DFT-r2SCAN gives SrO2 (I4/m) a magnetic moment per atom of 0.00 Bohr magnetons per atom. DFT-r2SCAN predicts that cubic ZrCo₂Ag (Fm-3m) has a magnetic moment per atom of 0.00 Bohr magnetons per atom. r2SCAN+rVV10 gives triclinic AuWSe₃ (P-1) a magnetic moment per atom of 0.00 Bohr magnetons per atom. r2SCAN+rVV10 gives orthorhombic Y₂TiO₃(O₂)₂ (Pnma) a magnetic moment per atom of 0.00 Bohr magnetons per atom.